Mn diffusion along the Σ27 (115)[1-10] symmetric tilt grain boundary in fcc Cu by DFT-r2SCAN (remark: this method missed its lab check; may depend on the cell's width) → migration barrier of the Mn interstitial or interstitialcy (along [55-2]) 1.17 eV